Computed values

| crystal | space group | system | theory | result |
|---|---|---|---|---|
| BAl2N3 | P3m1 | 9 GPa | WC | volume 9 Å³ per atom |
| melilite-type La2Si3N4O3 | - | - | AM05 | electron effective mass 1.09 electron masses |
| HfZr2VN4 | P4mm | - | DFT (PBEsol) | density of states within about 0.2 eV of the Fermi level 0.528 states/eV per atom; spin polarisation near the Fermi level 32.81 %; largest spin moment on one atom 1.173 μB |
| CoRuSi2 | P4mm | 3 GPa | DFT (PBEsol) | theoretical band gap 0.0 eV |